DFT results

r2SCAN gives a Zn atom (bonded to 4 O; 2.52 Å from the defect) at an O vacancy holding one H (charge +1; as H on metal; the missing O was bonded to 4 Zn; nearest metals Zn at 1.7 Å, Zn at 2.0 Å, Zn at 2.4 Å, Zn at 2.6 Å and Zn at 3.4 Å) in amorphous ternary oxide containing indium and zinc in a mole ratio of 1 to 3 (remark: such values missed their lab check; a learned potential made the glass; includes a lasting rearrangement of the glass) a ⁶⁷Zn quadrupole coupling constant (C_Q) of 25.0 MHz and an asymmetry parameter of the nuclear quadrupole interaction of 0.48.
r2SCAN with HSE06 band edges gives Ga-site Ni (Ni_Ga) in monoclinic ordered Ga0.125Al0.875N (space group #8) (atomically ordered alloy, growth limit most favourable to defect formation, nickel and gallium chemical potentials of -0.66 and -0.27 eV, respectively, measured from the elements) (remark: the defect may not keep this charge in a larger cell; an unsure finite-size correction; not checked against measurements) a charge-state +3 formation energy (E_F at the VB maximum) of 3.10 eV.
RPBE + transition-state theory with r2SCAN vibrations predicts that the Si vacancy (V_Si) in orthorhombic titanium disilicide (space group #63) (remark: the same calculation in r2SCAN missed its lab check on diffusion in compounds) has a log10 D_d ∥ c (defect diffusivity in cm²/s, T = 300 °C) of -5.2.
optB88-vdW//rev-vdW-DF2 gives the reaction Al(CH3)3Cl* → Al(CH3)2Cl* + CH3* on Al/Rh-terminated RhAl(110) (remark: the same calculation in rev-vdW-DF2 missed its lab check; a pose with a barely broken bond is lower) a barrier height from the adsorbed reactant to the transition state of 0.10 eV.
ωB97M-V//r2SCAN+rVV10 predicts that HfCl4 adsorbed on Br-terminated Si(100)-(2×1) with one Br per dimer atom (coverage 0.85 × 10¹⁴ cm⁻², molecular state) (remark: not checked against measurements) has an adsorption energy, negative when adsorption is favourable of -0.42 eV.
PBEsol predicts that tetragonal barium aluminum germanide (BaAl2Ge2) (space group #139) (crystal structure from r2SCAN) has a specific Sharvin conductance, (001) plane of 0.168 ×10¹⁵ S/m², a specific Sharvin conductance, (100) plane of 0.199 ×10¹⁵ S/m², a specific Sharvin conductance, (110) plane of 0.199 ×10¹⁵ S/m², a specific Sharvin conductance, (101) plane of 0.200 ×10¹⁵ S/m² and a specific Sharvin conductance, (111) plane of 0.201 ×10¹⁵ S/m².
r2SCAN predicts that a self-supporting film (orientation (100), thickness 0.77 nm) of orthorhombic nickel monosilicide (space group #62) (slab of 12 atomic layers cleaved to leave Si 0.87 Å above the underlying Ni plane on each face, upper face carrying an ordered array of 5.4 O adatoms per nm²) has a relaxed interlayer spacing d_1,2 (layers numbered from the top) of 0.945 Å, a relaxed interlayer spacing d_2,3 (layers numbered from the top) of 0.109 Å and a relaxed interlayer spacing d_3,4 (layers numbered from the top) of 0.857 Å.
rev-vdW-DF2 predicts that the (110) surface of CoSi (space group P213) (outer planes as cut: Si/Si/CoSi/Co at depths of 0.0/0.4/1.0/1.6 Å) (remark: not checked against measurements) has a surface energy (at mid-range chemical potentials) of 2.37 J/m2, a surface energy (Si-poor limit) of 2.61 J/m2 and a surface energy (Si-rich limit) of 2.12 J/m2.